Computed values

MnCu2GeS4 in I-42m by SCAN => net moment 0.6 μB/atom
Sn2VHfS8 in P3m1, (0001) biaxial strain, ε = -0.5% by rev-vdW-DF2 => net moment 0.1 μB/atom